DFT results

Crystal  Space group  Case  Method  Remark  Result  experiment
scheelite LuVO4  -  biaxially strained by -1.2% in the (110) plane  DFT (PBEsol)  -  static dielectric constant ε_0 17.0  -
InMnGaF6  P312  -  HSE06 hybrid DFT  doubtful: two programs disagree under PBEsol  lattice parameter c 5.968 Å; average nearest-neighbor distance ⟨d_NN⟩ 2.033 Å; shortest center-to-vertex distance in the F coordination polyhedron 1.906 Å  -
roquesite (CuInS2)  -  -  HSE06 hybrid DFT  -  theoretical lowest direct band-gap energy E_dir 1.201 eV  band gap 1.5 eV (chalcopyrite)
TiSiC2  Pmc21  -  r2SCAN meta-GGA  -  ΔE_f -0.28 eV atom⁻¹  -